Task: estimate the hybrid DFT (HSE06) result for K on Al's site in InAl7N8 (space group Cm) (an ordered alloy, on the 2a site with 4 N neighbours at a mean 1.91 Å).
Answer: nearest-neighbour K–N distance, charge state 0 2.38 Å and K dopant offset from the lattice site at q = 0 0.15 Å